Simulation summary

Q: What does r²SCAN give for As1 Au1 Sb2 in #8?
A: The main component V_zz of the EFG tensor at Au is 9.98 ×10²¹ V/m², the electric field gradient asymmetry η at the gold nucleus is 0.93, the modulus of the gold nuclear quadrupole coupling e²Qq/h is 132 MHz and the highest Au NQR frequency is 74.8 MHz.

Task: estimate the r2SCAN+SOC result for intermetallic Pd3Pt5 in #123.
Answer: magnetocrystalline anisotropy coefficient 0.99 MJ/m³ and E_MAE 0.093 meV per magnetic atom

Task: estimate the r2SCAN+SOC result for intermetallic Ni2Rh2IrPt2 in #12.
Answer: m_L(Ni) with the spin axis along [1 0 0.43] 0.056 Bohr magnetons, m_L(Rh) with the spin axis along [1 0 0.43] 0.067 Bohr magnetons, m_L(Ir) with the spin axis along [1 0 0.43] 0.045 Bohr magnetons, m_L(Pt) with the spin axis along [1 0 0.43] 0.058 Bohr magnetons, m_L(Ni) with the spin axis along [−0.13 0 1] 0.040 Bohr magnetons and m_L(Rh) with the spin axis along [−0.13 0 1] 0.051 Bohr magnetons

Task: estimate the r²SCAN result for the 193Ir Mössbauer spectrum of IrNb4S8 in P63/mmc.
Answer: nuclear quadrupole splitting of Ir 0.21 mm/s, main component V_zz of the EFG tensor at Ir 1.37 ×10²¹ V/m² and electric field gradient asymmetry η at the iridium nucleus 0.00

Q: What does r²SCAN give for Sc4Mg3Pd in P4/mmm?
A: The Néel transition temperature is 63 K, the maximum magnon velocity v_max is 18 km/s and the minimum spin-wave velocity is 9.2 km/s.

Task: estimate the r2SCAN with HSE06 band edges result for a substitutional Na impurity at the Ba site in NiAs-type baria (under the most favorable growth conditions for the defect).
Answer: formation energy at the VBM for charge state -1 1.74 eV

Task: estimate the r2SCAN+rVV10 result for 193Ir Mössbauer spectroscopy of gold iridium telluride AuIr2Te4 in #227.
Answer: nuclear quadrupole splitting of Ir -1.57 mm/s, main component V_zz of the EFG tensor at Ir -10.2 ×10²¹ V/m² and electric field gradient asymmetry η at the iridium nucleus 0.00

Q: What does HSE06+SOC give for holes in CsCu2Cl3 in Cmcm (remark: The holes are so heavy that they may hop rather than move in bands, which the calculation assumes)?
A: The thermoelectric power at 300 K and a carrier density of 1e+18 cm⁻³ is 731 μV K⁻¹, the thermoelectric power at 300 K and a carrier density of 1e+19 cm⁻³ is 533 μV K⁻¹, the thermoelectric power at 300 K and a carrier density of 1e+20 cm⁻³ is 338 μV K⁻¹ and the thermoelectric power at 300 K and a carrier density of 1e+21 cm⁻³ is 167 μV K⁻¹.

Task: estimate the r²SCAN result for the 197Au Mössbauer spectrum of NiPdAu in P4/nmm.
Answer: nuclear quadrupole splitting of Au 0.28 mm/s, main component V_zz of the EFG tensor at Au 2.63 ×10²¹ V/m² and electric field gradient asymmetry η at the gold nucleus 0.00

Task: estimate the r2SCAN+SOC result for p-type transport in bismuth indium sulfide BiInS2 in #15 (remark: The undoped crystal's own electrons and holes change the coefficient by 10 μV/K or more up to 10²¹ per cm³ at 300 K, up to 10²¹ at 600 K and up to 10²¹ at 900 K, and the second set's often at heavier doping and lower temperature too. Those values, of which some even have their sign reversed, hang on the overlap, and on giving electrons and holes the same relaxation time. r2SCAN can close a real gap. HSE06 gives these bands no gap).
Answer: thermoelectric power at 900 K and a carrier density of 1e+21 cm⁻³ -14 μV K⁻¹

Task: estimate the r2SCAN with HSE06 band edges result for a Nb antisite on the Te site in Ba4 Nb2 O12 Te1 in #160 (under the most favorable growth conditions for the defect).
Answer: defect formation energy at mid-gap 0.05 eV

Q: What does r2SCAN with HSE06 band edges give for a Hf antisite on the Na site in NASICON-type NaHf2(AsO4)3 (under the most favorable growth conditions for the defect)?
A: The formation energy at the VBM for charge state +1 is 1.16 eV.